Computed values

r²SCAN+U+rVV10 gives Fe2K3Cl9 in Cm a calculated minimum direct band gap of 2.13 eV. HSE predicts that CdLu2Tl2Te5 in P3m1 has a calculated band gap of 1.37 eV. r²SCAN gives ZrRuTe in F-43m a shear modulus G of 67 GPa and an E of 175 GPa. HSE gives LiCrO2 (lithium chromium oxide) in Fd-3m a ΔE_f of -2.34 eV/atom. PBEsol+U+V predicts that BaTcO3 in Pm-3m (element: Tc) has an average U value from linear response theory of 4.91 eV, a mean linear-response V (metal–ligand) of 1.37 eV and a PBEsol+U+V d-orbital weight at the VBM of 32 %. GGA-PBE predicts that RbSr2Nb3O10 in P4/mmm has a ΔE_f of -2.80 eV/atom. r²SCAN gives TiTaB4 in Cmcm a volume per atom of 8.8 Å³/atom. r²SCAN+rVV10 gives (BrF5)(ClF5) in Cm a magnetic moment per atom of 0.00 Bohr magnetons per atom. r²SCAN+rVV10 gives PbBaP2S6 in Pc a magnetic moment per atom of 0.00 Bohr magnetons per atom. rev-vdW-DF2 gives TlOCl in Pmmn a theoretical density of 6.57 g/cc and an E_hull (compound itself excluded from the hull) of 9 meV atom⁻¹. r²SCAN+rVV10 predicts that Bi6ScBa2 in Fm-3m has a magnetic moment per atom of 0.06 Bohr magnetons per atom. r²SCANh predicts that Cr2F9 in P1 has a calculated band gap of 0.55 eV. HSE gives SrMgBiF in P4/nmm a volume per atom of 24.5 Å³/atom. r²SCAN+U gives Fe3O2F5 in C222_1 a theoretical density of 4.36 g/cc. r²SCAN+U gives MnPdCl6 in R-3 a magnetic moment per atom of 0.00 Bohr magnetons per atom. r²SCAN predicts that Cr3CsS3 in P6_3/m has a theoretical density of 3.87 g/cc, an E_hull (compound itself excluded from the hull) of -26 meV atom⁻¹ and an atomisation energy per atom of 3.87 eV/atom.